First-principles data

SrTl2O2 in #166 by r²SCAN+D3(BJ) → calculated E_gap 2.0 eV
Pd2AuCu in #123 by r²SCAN-L → electronic DOS in a window of about ±0.2 eV centered on the Fermi energy 0.687 states/eV per atom, avg. Fermi velocity v_F 4.410 10⁵ m/s
Mg3Cu2In in P4/mmm by DFT (LDA) → electronic DOS in a window of about ±0.2 eV centered on the Fermi energy 0.299 states/eV per atom
KNaTa2O6 in #225, (001)-plane biaxial strain: -3% by DFT-HSE06 → calculated E_gap 3.7 eV
LuScB2O6 in R-3 by DFT (LDA) (remark: doubtful: it includes the strain energy of another functional's geometry) → formation energy per atom -3.4 eV atom⁻¹
CaMgLaGa in #216 by PET-OMat-S (machine-learned potential) → aggregate compressional wave velocity V_P 3.941 km/s, transverse wave speed c_T in a polycrystalline solid 2.249 km/s, Debye temperature from elastic constants 245.2 K
Nb2CuSn in #123 by optPBE-vdW → V/N 18 A^3/atom
K2Tl3InBr6 in #5 by DFT-HSE06 → calculated E_gap 3.3 eV